Li on the C site in Li4C3 (space group C2/m) was studied in the study of a defect in DD-RSH-CAM (with r2SCAN's lattice and size correction), where its distance of the deepest charge transition level from the closer band edge, calculated with DD-RSH-CAM equals 0.93 eV.

A Mn interstitial in MgSiAsP (space group I2_12_12_1) was studied in the study of a defect in DD-RSH-CAM (with r2SCAN's lattice and size correction), where its distance of the deepest charge transition level from the closer band edge, calculated with DD-RSH-CAM equals 0.22 eV.

Within the study of a defect in DD-RSH-CAM (with r2SCAN's lattice and size correction), a Cu interstitial in ordered Hg0.5Cd0.25Zn0.25S (space group I-42m) is found to have a distance of the deepest charge transition level from the closer band edge, calculated with DD-RSH-CAM of 0.54 eV.

Within the study of a defect in DD-RSH-CAM (with r2SCAN's lattice and size correction), a Cu interstitial in bixbyite In2O3 (space group Ia-3) is found to have a distance of the deepest charge transition level from the closer band edge, calculated with DD-RSH-CAM of 0.59 eV.